DFT results

1. low-density amorphous SiO₂ network, reaction Si-O + H2O → Si-OH + H-O of one molecule with one Si-O bond, at one 1.63 Å bond picked for a low transition state and for a low product, with the attacked Si bonded to 4 O, and the leaving O to 2 Si at an angle of 160° to the bond: transition-state theory on r²SCAN+rVV10 (remark: not checked against measurements; the glass is a bond-switching model; no tunnelling or back reaction) log10 of the attempt frequency in s⁻¹ at 900 °C, including the zero-point energy factor 13.1
2. amorphous organosilicate dielectric (SiCOH) containing one -CH3 group per silicon atom (simulated as Si₂₂C₂₂O₃₃H₆₆), reaction Si-O + H2 → Si-H + H-O of one molecule with one Si-O bond, at one 1.64 Å bond picked as typical, with the attacked Si bonded to 2 O and 2 C, and the leaving O to 2 Si at an angle of 149° to the bond: transition-state theory on r²SCAN+rVV10 (remark: not checked against measurements; the glass is a bond-switching model; no tunnelling or back reaction) log10 of the attempt frequency in s⁻¹ at 900 °C, including the zero-point energy factor 10.6
3. organosilicate glass (SiCOH) with CH2 as a quarter of its bridges (modelled as Si32C16O48H32), reaction Si-C + H2O → Si-OH + H-C of one molecule with one Si-C bond, at one 1.87 Å bond picked for a low product, with the attacked Si bonded to 2 O and 2 C, and the leaving C to 2 H and 2 Si at angles of 107°, 111° and 116° to the bond: transition-state theory on r²SCAN+rVV10 (remark: not checked against measurements; the glass is a bond-switching model; no tunnelling or back reaction) log10 of the attempt frequency in s⁻¹ at 900 °C, including the zero-point energy factor 11.8
4. PSG with a cation fraction P/(P + Si) of 1/9 (model Si₃₂P₄O₇₄), reaction P-O + NH3 → P-NH2 + H-O of one molecule with one P-O bond, at one 1.57 Å bond picked as typical, with the attacked P bonded to 4 O, and the leaving O to 1 P and 1 Si at an angle of 134° to the bond: transition-state theory on r²SCAN+rVV10 (remark: not checked against measurements; the glass is a bond-switching model; the highest of 2 saddles; the H passes by way of another atom; a higher saddle may lie on the way; no tunnelling or back reaction) log10 of the attempt frequency in s⁻¹ at 25 °C, including the zero-point energy factor 12.0, log10 of the first-order rate constant in s⁻¹ at 400 °C for a molecule adjacent to the bond -2.7, log₁₀ k_eff (effective rate per bond in s⁻¹, equilibrium with 1 bar gas, 400 °C) -5.5, log10 of the attempt frequency in s⁻¹ at 400 °C, including the zero-point energy factor 11.1, log10 of the first-order rate constant in s⁻¹ at 900 °C for a molecule adjacent to the bond 2.9, log₁₀ k_eff (effective rate per bond in s⁻¹, equilibrium with 1 bar gas, 900 °C) -0.9
5. Si₂₇C₁₈O₄₅H₅₄ supercell representing low-k OSG (SiCOH) with 2 terminal methyls per 3 Si, reaction Si-CH3 + CH3OH → Si-OCH3 + CH4 of one molecule with one Si-CH3 bond, at one 1.83 Å bond picked as typical, with the attacked Si bonded to 3 O and 1 C, and the leaving C to 3 H and 1 Si at angles of 108°, 111° and 113° to the bond: transition-state theory on r²SCAN+rVV10 (remark: not checked against measurements; the glass is a bond-switching model; no tunnelling or back reaction) log10 of the attempt frequency in s⁻¹ at 25 °C, including the zero-point energy factor 14.4, log10 of the first-order rate constant in s⁻¹ at 400 °C for a molecule adjacent to the bond -0.7, log₁₀ k_eff (effective rate per bond in s⁻¹, equilibrium with 1 bar gas, 400 °C) -9.0, log10 of the attempt frequency in s⁻¹ at 400 °C, including the zero-point energy factor 13.0, log10 of the first-order rate constant in s⁻¹ at 900 °C for a molecule adjacent to the bond 4.7, log₁₀ k_eff (effective rate per bond in s⁻¹, equilibrium with 1 bar gas, 900 °C) -3.4
6. B- and P-doped silica glass with B:P:Si = 3:2:14 (simulated as Si₂₈B₆P₄O₇₅), reaction B-O + H2O → B-OH + H-O of one molecule with one B-O bond, at one 1.38 Å bond picked as typical, with the attacked B bonded to 3 O, and the leaving O to 1 B and 1 P at an angle of 142° to the bond: transition-state theory on r²SCAN+rVV10 (remark: not checked against measurements; the glass is a bond-switching model; no tunnelling or back reaction) log10 of the attempt frequency in s⁻¹ at 900 °C, including the zero-point energy factor 11.9
7. amorphous silicon oxyfluoride (SiOF) whose F atomic fraction is 7% (represented by Si₃₆F₈O₆₈), reaction Si-F + HCl → Si-Cl + HF of one molecule with one Si-F bond, at one 1.57 Å bond picked as typical, with the attacked Si bonded to 1 F and 3 O, and the leaving F to 1 Si: transition-state theory on r²SCAN+rVV10 (remark: not checked against measurements; the glass is a bond-switching model; no tunnelling or back reaction) log10 of the attempt frequency in s⁻¹ at 900 °C, including the zero-point energy factor 11.1
8. hydrogenated amorphous silicon carbide (a-SiC:H, 42 at.% H, Si₄₀C₄₄H₆₀ cell), reaction Si-H + H2 → Si-H + H2 of one molecule with one Si-H bond, at one 1.47 Å bond picked for a low transition state, with the attacked Si bonded to 1 H and 3 C, and the leaving H to 1 Si: transition-state theory on r²SCAN+rVV10 (remark: not checked against measurements; the glass is a bond-switching model; other bonds change too; no tunnelling or back reaction) log10 of the attempt frequency in s⁻¹ at 900 °C, including the zero-point energy factor 11.5